r2SCAN+D3(BJ)-ATM run on Sc4AsS3 (space group No. 139), (100)-oriented surface, 7.8 Å thick film finished: computed bandgap energy = 0.0 eV
HSE06 run on Ruddlesden-Popper Ba2SnO4, substitutional selenium impurity at the oxygen site (next to 2 Sn), 1 out of 20 finished: computed largest energy gap near the Fermi level = 3.646 eV, computed gap between the highest occupied and lowest unoccupied levels = 3.646 eV